First-principles data

Compound  Case  Functional  Remark  Result
fluorinated wurtzite-phase ZnO(10-10) carrying 11.9 F/nm²  surface Zn atom (bonded to 2 F and 2 O, and to O of the adsorbate; 1.0 Å below the adsorbate-free surface's top heavy atom) beside reacted hexafluoroacetylacetone (enol) (split into C5HF6O2 (on Zn) and H (on O)), surface concentration Γ = 0.75 nm⁻²  r2SCAN ΔSCF on r2SCAN+rVV10 geometries  its lab check passed, but had no case like this; the surface is metastable, as it has a lower form; other products may be lower  Zn 2p3/2 chemical shift referenced to the substrate's own Zn 2p3/2 line 0.39 eV; initial-state component of the Zn 2p3/2 binding energy shift with respect to the substrate line -0.28 eV; final-state (screening) contribution to the Zn 2p3/2 binding energy shift from the substrate line 0.67 eV
pristine Au(111)  Si atom (in SiH3; bonded to 3 H, and to Au of the surface) of the adsorbed product of the step SiH4 → SiH3* + H*, surface concentration Γ = 0.86 nm⁻²  RPBE ΔSCF on r2SCAN+rVV10 geometries  its lab check passed, but had no case like this; the real surface's full reconstruction is left out; the product may have lower forms  Si 2p3/2 binding energy (referenced to the Fermi level, calibrated to one measured line) 99.31 eV